First-principles data

crystal & symmetry & system & method & remark & result & expt. \\
\hline
MoTa & Cmmm, No. 65 & (010)-oriented surface, 9.2 Å thin film & PBEsol & - & density of electronic states g(E) within roughly 0.2 eV on either side of the Fermi level 0.803 states/eV per atom & - \\
ordered W$_{0.5}$Mo$_{0.5}$Se$_2$ & Pmmn, No. 59 & two-dimensional crystal, layer number N = 1 & PBE+D3(BJ) & - & energy of cleavage 0.6 J/m² & - \\
Mo$_3$TiS$_8$ & P$\bar{6}$m2, No. 187 & - & LDA & - & computed E$_{LUMO}$ − E$_{HOMO}$ 0.000 eV & - \\
AlIn3N4 & P-43m & - & PBEsol & - & transverse sound velocity v$_t$ of the polycrystalline aggregate 3.200 km/s; Debye temperature (elastic) 441.9 K & - \\
hexagonal lanthanum(III) oxide & P$\bar{3}$m1, No. 164 & - & PBEsol & - & computed energy gap 3.8 eV & band gap = 5.5 eV \\
lanthanum hexaboride & Pm$\bar{3}$m, No. 221 & Al at the B position, x_Al = 4.17% & PBE+D4 & doubtful & density of electronic states g(E) within roughly 0.4 eV on either side of the Fermi level 0.140 states/eV per atom & - \\
Mo$_2$WTaSi$_8$ & Cmm2, No. 35 & (010)-oriented surface, 3.9 Å thin film & revPBE & doubtful: it includes the strain energy of another functional's geometry & surface energy per unit area 2.3 J/m² & - \\
Nb2C & Pnma & (100) surface, 21.7 Å film & optB88-vdW & - & work function 3.5 eV & - \\